First-principles data

Task: estimate the HSE06 on r2SCAN geometries result for an O atom (bonded to 2 In and 2 Zn; 3.54 Å from the defect) at an O vacancy holding one H (charge -1; as H on metal; the missing O was bonded to 1 In, 1 Ga and 1 Zn; nearest metals In at 1.7 Å, Zn at 1.8 Å, Ga at 2.3 Å, In at 3.7 Å and In at 4.2 Å) in amorphous InGaZnO4 of low density (4.75 g/cm³) (remark: such values missed their lab check; a learned potential made the glass; metals trap two of the electrons, and in HSE06 such forms are almost never as stable as charge +1; the sign means little, as η is near 1).
Answer: nuclear quadrupole coupling constant C_Q of ¹⁷O -2.08 MHz